First-principles data

crystal & space group & case & functional & remark & result \\
\hline
zinc-blende InP & F-43m & interstitial In, net spin 0 μB at charge +3 and 1 μB at charge +2 & DD-r²SCAN + one-dimensional multiphonon theory with HSE06 coupling & other routes probably dominate; such values missed their lab check badly, and real capture can be far faster & direct multiphonon capture cross-section at 300 K (electron capture at charge +3) 1.5e-22 cm² \\
bare cubic TaN(100), distorted & - & C atom (bonded to 3 H and Si; one of 3 alike) of intact adsorbed SiMe3(OMe), coverage 0.65 per nm² & r²SCAN on r²SCAN+rVV10 geometries & the thin slab distorts; the surface is metastable, as it has a lower form; at best metastable, as a reacted form is lower & Bader charge of C (ground state) -0.69 e; range of the initial-state C 1s shifts over the like atoms (highest less lowest) 0.31 eV \\
deprotonation of [Ge(C$_2$H$_3$O$_2$)(C$_2$H$_4$O$_2$)(OH)$_3$] to [Ge(C$_2$H$_3$O$_2$)$_2$(OH)$_3$]⁻ and H⁺ in aqueous solution & - & ligand, in any protonation state: acetate & ωB97M-V/C-PCM//B3LYP-D4 with no outer waters and a literature proton hydration energy & the same calculation in ωB97M-V/SMD missed its lab check & pKa at 25 °C 1.4 \\
interstitial O near the interface of amorphous Al2O3 on amorphous In3GaZn2O8 & - & 1.5 Å into the amorphous Al2O3 from interface 2, bonded to 2 O at charge +2, bonded to 2 Al + 1 Ga at charge -2 & TASK & one site in one model; the glass itself may hold the carrier; its depth differs with its charge; the same calculation in HSE06 missed its lab check & transition level above valence band of amorphous In3GaZn2O8 (+1/0) 0.00 eV \\
cristobalite-like GeSe2 & I-42d & Rh on Ge's site & r²SCAN+rVV10 & - & distance from the Rh atom to its nearest neighbour, Se (charge +1) 2.33 Å; displacement of the Rh atom from the lattice site (charge +1) 0.02 Å; distance from the Rh atom to its nearest neighbour, Se (charge 0) 2.35 Å; displacement of the Rh atom from the lattice site (charge 0) 0.24 Å; distance from the Rh atom to its nearest neighbour, Se (charge -3) 2.40 Å; displacement of the Rh atom from the lattice site (charge -3) 0.58 Å \\
product complex of the gas-phase ligand exchange SnCl$_4$ + Al(N(CH$_3$)$_2$)3 → Sn(N(CH$_3$)$_2$)Cl$_3$ + Al(N(CH$_3$)$_2$)2Cl & - & S = 0 & ωB97X-D3(BJ) & - & Sn-Cl distance (bond that the reaction breaks) 4.11 Å; Sn-Cl Mayer bond order (bond that the reaction breaks) 0.00; Al-N distance (bond that the reaction breaks) 1.94 Å; Al-N Mayer bond order (bond that the reaction breaks) 0.67; Sn-N distance (bond that the reaction forms) 2.18 Å; Sn-N Mayer bond order (bond that the reaction forms) 0.58 \\
P_W in a-W$_4$N & - & unweighted average over sites & r2SCAN & not checked against measurements; a learned potential made the glass & substitution energy (against bulk P and bulk W) -0.45 eV \\
titanium disilicide (TiSi$_2$) & Cmcm, no. 63 & interstitial S ($\mathrm{S_{i}}$) diffusion, migration through the Si site with S kicking out its occupant, in the [001] direction of maximum diffusivity, H$_2$S/H$_2$ atmosphere at 1 bar per gas, extrapolated from infinite dilution without compound formation & r²SCAN+rVV10 + harmonic transition-state theory on rescaled r²SCAN geometries and vibrations & not checked against measurements; an unconverged hop may be higher & log10 of the permeability in atoms/(m s) (100 °C) -58.8; log10 of the permeability in atoms/(m s) (400 °C) -23.8; log10 of the permeability in atoms/(m s) (800 °C) -7.4 \\
a-InGaO (In:Ga = 2:1) & - & O atom (neighbours Ga at 1.79 Å (which has 4 O), In at 2.04 Å (5 O), In at 2.27 Å (4 O); 3.27 Å from the defect) at an O vacancy (charge 0; the missing O was bonded to 2 In and 1 Ga; nearest metals In at 1.7 Å, In at 1.9 Å, Ga at 2.0 Å, In at 3.6 Å and In at 3.8 Å), 1 eV smearing, energy calibration from the experimental ZnO peak position & r²SCAN with half a core hole & such values missed their lab check; a learned potential made the glass & onset of the O K-edge absorption (where the cross-section reaches 0.25 Mb) 531.45 eV; centroid of the O K-edge absorption (over 528 to 548 eV) 538.74 eV; peak energy of the O K-edge absorption (1st of 4 peaks) 533.7 eV; peak energy of the O K-edge absorption (2nd of 4 peaks) 535.5 eV; peak energy of the O K-edge absorption (3rd of 4 peaks) 537.9 eV; peak energy of the O K-edge absorption (4th of 4 peaks) 544.2 eV \\
wurtzite aluminum nitride & P6$_3$mc, no. 186 & Zn substituting for Al neighboring Be substituting for Al, ground-state configuration in each charge state & DD-r²SCAN & the pair may not be bound; not checked against measurements & transition level above valence band (-1/-2) 2.28 eV; pressure coefficient of the transition level's height above the valence band (-1/-2) 4 meV/GPa; pressure coefficient of the transition level's depth below the conduction band (-1/-2) 40 meV/GPa \\
gaseous NHBr2 & - & name: dibromoamine & G0W0@ωB97X-D3(BJ)//ωB97X-D3(BJ) & - & binding energy of occupied level 7 (counted from the highest, with levels of like energy grouped) 16.7 eV \\
rutile titanium dioxide & - & Au substituting for Ti, magnetic moment 1 μB in charge state 0 and 0 μB in charge state -1, metastable configuration in charge states 0 and -1 & r2SCAN & one charge is never the lowest (negative U); depends on the cell's size; a lower state was found & mass-weighted displacement ΔQ between the charge states (0/-1) 2.18 amu^½ Å; largest displacement of an atom between the charge states (0/-1) 0.25 Å \\
InGaZnO$_4$ (amorphous, surface OH: 6.9 nm⁻²) & - & band of the O-H stretch of hydrogen-bonded OH bonded to Ga and In (one mode per cell) at the reacting site after the step O-H* + O-SiH2(NEt2)* → (O)2SiH2* + HNEt2 (earlier: SiH2(NEt2)2 binds at O-H and loses NEt2 as HNEt2), A$_{cell}$ = 1.2 nm² & r²SCAN+rVV10 & such values missed their lab check in r2SCAN+rVV10; one small patch, and a learned potential made the glass; the product may have lower forms; rough for a hydrogen-bonded group & anharmonic wavenumber (Morse estimate) 3049 cm-1 \\
HfZrO4 & Pc & C on O's site next to Sc on Hf's site, polar orthorhombic phase, Hf and Zr in alternate (001) planes, charge 0, spin 1/2, on the O site with 2 Hf and 1 Zr at a mean 2.11 Å, about C1 symmetry, nucleus: Sc with 6 O at 2.03 to 2.28 Å and 1 C at 2.26 Å, part of the defect, 2.26 Å from the atom with the most spin & HSE06 & not checked against measurements; this charge is never the stable one & quadrupole coupling eQVzz/h of ⁴⁵Sc 23.8 MHz; field-gradient asymmetry η 0.63 \\
Cu & Fm-3m & ordered alloy with Mg on 1 of 16 Cu sites, neutral Cu15Mg cell of symmetry Im-3m & r2SCAN & - & mean lattice constant a (of the host's cell) 3.609 Å \\
bare β-Ga2O3(010) & - & surface Ga atom (bonded to 5 O; 1.7 Å below the adsorbate-free surface's top heavy atom) beside the adsorbed product of the step Hf(NMe2)4 → Hf(NMe2)3* + NMe2*, coverage 0.73 per nm² & HSE06 ΔSCF on r²SCAN+rVV10 geometries & its lab check passed, but had no case like this; the surface is metastable, as it has a lower form; its calibration, in a metal, may not carry over; the product may have lower forms & core-level Ga 2p3/2 binding energy (from the vacuum level of the adsorbate-free surface, calibrated to one measured line) 1123.84 eV \\
wurtzite GaN & P63mc & As on N's site next to Mg on Ga's site, charge 0, spin 1/2, about C3v symmetry, nucleus: As with 3 Ga at 2.28 to 2.29 Å and 1 Mg at 2.52 Å, part of the defect and with the most spin & PBEsol on HSE06 geometries & the isotropic part lacks core polarization; in a test radical the isotropic part was over 25% off the all-electron value & isotropic ⁷⁵As hyperfine coupling a 109 MHz; axial ⁷⁵As hyperfine coupling b (A∥ = a + 2b) 170 MHz \\
clean (110)-oriented InAs surface & - & neutral B atom on In's site, lateral cell area of 1.57 nm² & HSE06-D3(BJ)//r²SCAN+rVV10 & r2SCAN+rVV10 missed its lab check & segregation energy from the sixth atomic layer to the top atomic layer (negative if favourable) -0.35 eV; segregation energy from the sixth atomic layer to the second atomic layer (negative if favourable) -0.30 eV; segregation energy from the sixth atomic layer to the third atomic layer (negative if favourable) -0.10 eV; segregation energy from the sixth atomic layer to the fourth atomic layer (negative if favourable) -0.05 eV \\
Ge(100)-2×1 with the dangling bond of every dimer atom saturated by one Br & - & etch step (*Ge)2GeBr2 + H2O(g) → (*Ge)GeBr2(OH) + *GeH (H2O breaking the Ge-Ge back bond; once the site has reacted with 1 Br2), 1.28 nm² slab model & r²SCAN+rVV10 & this method missed its lab check on barriers; a higher saddle may lie on the way; includes the strain of a crowded layer; one ligand starts as a bridge to another atom; other bonds change too; the saddle covers only a later part of the step; the saddle covers only part of the step & reverse barrier 0.71 eV \\
the gas-phase dissociative ionization e⁻ + YCp2(SH) → YCp2⁺ + SH + 2 e⁻ & - & - & PBE0-D3(BJ)//ωB97X-D3(BJ) & not checked against measurements & thermochemical threshold energy at 0 K 8.94 eV \\
4H-SiC(000-1), with one H on each top C atom, after replacing 1.0 H per nm² by F & - & 0.98 nm² cell & HSE06//r²SCAN+rVV10 & on the hexagonally stacked one of this polytype's two terraces; r2SCAN+rVV10 missed its lab check on level shifts & shift of the vacuum level from the unmodified surface (against the potential deep in the slab) 0.43 eV \\
A-lanthanum oxide & - & Y substituting for La neighboring Si substituting for La, charge +1, C1 but nearly Cs symmetry, local vibrational mode: the 3rd highest of 4, mainly a stretch of O-Si & HSE06 at r²SCAN's lattice & its lab check passed, but had no case like this & harmonic wavenumber 823 cm-1 \\
the gas-phase ligand exchange Ir(hfac)(CO)2 + AlCl3 → IrCl(CO)2 + Al(hfac)Cl2 & - & hfac: hexafluoroacetylacetonate & PBE0-D3(BJ)//ωB97X-D3(BJ) & not checked against measurements & reaction enthalpy at 298 K -24.8 kJ/mol \\
tetragonal (P42/nmc) Hf$_{0.5}$Zr$_{0.5}$O$_2$ co-doped with 3.12 at.% Ca and 6.25 at.% Ta (cation basis) & - & zero stress, one Zr$_{15}$Hf$_{14}$Ta$_2$CaO$_{64}$ special quasirandom structure (SQS) & HSE06 on r²SCAN+rVV10 geometries & not checked against measurements; the tetragonal cell is distorted, and is tetragonal only on average & highest filled level relative to the polar Pca21 phase's (aligned at the anions) -0.06 eV; lowest empty level relative to the polar Pca21 phase's (aligned at the anions) -0.04 eV \\